DFT results

wurtzite GaN in which Mg replaces 18.8% of the cations and 6.25% of the N sites are left vacant for charge compensation, stress-free, Ga39Mg9N45 SQS supercell, one configuration | HSE06 (remark: the same calculation in r2SCAN+rVV10 missed its lab check) | optical permittivity perpendicular to c 5.07 | optical permittivity along c 5.18
Mg/Hf co-substituted wurtzite GaN with cation-site fractions of 4.17% Mg and 4.17% Hf, stress-free, Ga44Mg2Hf2N48 SQS supercell, one configuration | r2SCAN+rVV10 (remark: this method missed its lab check) | optical permittivity perpendicular to c 5.42 | optical permittivity along c 5.60